Task: estimate the PET-OMat-S (machine-learned potential) result for the (001) surface of CrB-type BaPb (space group Cmcm) (14.4 Å film).
Answer: surface energy 0.39 J/m2

Q: What does rev-vdW-DF2 give for a (0 0 1)-oriented surface of naquite (FeSi) (4.5 Å thick) (remark: doubtful: it includes the strain energy of another functional's geometry)?
A: The surface energy is 2.32 J/m2.

Q: What does DFT-PBEsol give for a (0 0 1)-oriented surface of AgAl3 (space group No. 12) (4.8 Å thick)?
A: The surface energy is 0.91 J/m2.

Task: estimate the Stillinger-Weber (force field) result for a (1 1 0)-oriented surface of SeZn (12.0 Å thick).
Answer: surface energy 0.95 J/m2
In the lab, it shows a surface energy of 0.6 J/m² ((110) face, fracture energy, fracture experiments).

Q: What does WC give for a (1 1 0)-oriented surface of Ru2SiZn (space group No. 123) (8.2 Å thick) (remark: doubtful: it includes the strain energy of another functional's geometry)?
A: The surface energy is 2.17 J/m2.

Task: estimate the PET-OMat-S (machine-learned potential) result for a (1 1 0)-oriented surface of ordered Hf0.5Ti0.5N (space group No. 123) (6.6 Å thick).
Answer: surface energy 1.09 J/m2

Q: What does PET-OMat-S (machine-learned potential) give for the (100) surface of In2AlN3 (space group Cmc21) (15.3 Å film)?
A: The surface energy is 1.45 J/m2.

Task: estimate the PET-OMAD-S (machine-learned potential) result for a (0 1 0)-oriented surface of Si4TaTi (space group No. 11) (7.1 Å thick).
Answer: surface energy 1.73 J/m2

Task: estimate the SevenNet-l3i5 (machine-learned potential) result for the (11-20) surface of MgFeB4 (space group P6/mmm) (6.0 Å film).
Answer: surface energy 1.57 J/m2

Task: estimate the WC result for a (0 1 0)-oriented surface of Ge2Sb2Te5 (space group No. 8) (9.0 Å thick) (remark: doubtful: it includes the strain energy of another functional's geometry).
Answer: surface energy 0.29 J/m2

Task: estimate the rigid-ion Morse (force field) result for a (0 0 1)-oriented surface of monoclinic O2Zr (8.0 Å thick).
Answer: surface energy 2.51 J/m2
Experiment gives O2Zr (monoclinic, P21/c) a mean surface energy of 2.9 J/m² (surface enthalpy, hydrated surface, averaged over facets, calorimetry on nanoparticles).

Q: What does PET-OMat-S (machine-learned potential) give for the (010) surface of Ta2O5 (space group Cmmm) (13.0 Å film)?
A: The surface energy is 0.63 J/m2.

Task: estimate the DFT-PBEsol result for the (100) surface of monoclinic Y2O3 (space group C2/m) (4.5 Å film).
Answer: surface energy 1.29 J/m2
In the lab, Y2O3 (monoclinic, C2/m) shows a mean surface energy of 2.78 J/m² (surface enthalpy).

Q: What does DFT-PBEsol give for the (110) surface of β-HgS (space group F-43m) (16.6 Å film)?
A: The surface energy is 0.24 J/m2.

Q: What does DFT-PBEsol give for a (0 0 1)-oriented surface of orthorhombic ClNaO4 (space group No. 63) (3.6 Å thick)?
A: The surface energy is 0.12 J/m2.

Q: What does PBE+D3 give for the (110) surface of LiAg2Cd (space group Fm-3m) (11.7 Å film) (remark: doubtful: it includes the strain energy of another functional's geometry)?
A: The surface energy is 1.18 J/m2.

Q: What does DFT-PBE give for a (0 0 1)-oriented surface of pyrite-type PdSb2 (6.5 Å thick) (remark: doubtful: it includes the strain energy of another functional's geometry)?
A: The surface energy is 0.61 J/m2.

Task: estimate the DFT-PBE result for a (1 0 0)-oriented surface of GaIn2N6Sc3 (space group No. 12) (14.5 Å thick).
Answer: surface energy 1.66 J/m2

Task: estimate the DFT-r2SCAN result for a (11-20)-oriented surface of L11 CuNi (space group No. 166) (6.2 Å thick) (remark: doubtful: it includes the strain energy of another functional's geometry).
Answer: surface energy 2.17 J/m2

Q: What does PET-OMat-S (machine-learned potential) give for a (0 1 0)-oriented surface of CHf3NZr (space group No. 38) (11.3 Å thick)?
A: The surface energy is 1.73 J/m2.

Task: estimate the DFT-r2SCAN result for a (1 0 0)-oriented surface of rutile O2Sn (space group No. 136) (9.7 Å thick) (remark: doubtful: it includes the strain energy of another functional's geometry).
Answer: surface energy 1.47 J/m2

Q: What does DFT-PBE give for a (1 0 0)-oriented surface of AgCu2Sn2 (space group No. 12) (11.6 Å thick) (remark: doubtful: it includes the strain energy of another functional's geometry)?
A: The surface energy is 0.60 J/m2.

Q: What does optB88-vdW give for a (10-10)-oriented surface of N3NbTa2 (space group No. 189) (13.5 Å thick) (remark: doubtful: it includes the strain energy of another functional's geometry)?
A: The surface energy is 3.54 J/m2.

Q: What does DFT-PBE give for a (11-20)-oriented surface of AsBrCd2 (space group No. 156) (4.5 Å thick)?
A: The surface energy is 0.09 J/m2.

Q: What does SevenNet-0 (machine-learned potential) give for the (10-10) surface of KAlMo2O8 (space group P-3m1) (4.9 Å film)?
A: The surface energy is 1.73 J/m2.

Q: What does SevenNet-l3i5 (machine-learned potential) give for a (11-20)-oriented surface of ordered KBa1.5Sr1.5 (space group No. 160) (3.5 Å thick)?
A: The surface energy is 0.14 J/m2.

Task: estimate the PET-OMAD-S (machine-learned potential) result for a (11-20)-oriented surface of CdSSeZn (space group No. 156) (8.2 Å thick).
Answer: surface energy 0.35 J/m2

Q: What does vdW-DF-cx give for a (1 0 0)-oriented surface of NiPd (space group No. 59) (9.4 Å thick) (remark: doubtful: it includes the strain energy of another functional's geometry)?
A: The surface energy is 2.42 J/m2.

Q: What does r2SCAN+D3(BJ)-ATM give for a (1 0 0)-oriented surface of α-H2Mg (11.2 Å thick)?
A: The surface energy is 0.75 J/m2.

Task: estimate the DFT-PBEsol result for the (101) surface of BaFe2P2 (space group I4/mmm) (10.8 Å film) (remark: doubtful).
Answer: surface energy 1.65 J/m2

Q: What does r2SCAN+rVV10 give for the (001) surface of B20 NiSi (space group P213) (11.2 Å film) (remark: doubtful: it includes the strain energy of another functional's geometry)?
A: The surface energy is 1.18 J/m2.

Task: estimate the DFT-PBE result for a (1 1 0)-oriented surface of B1 PbSe (4.4 Å thick).
Answer: surface energy 0.18 J/m2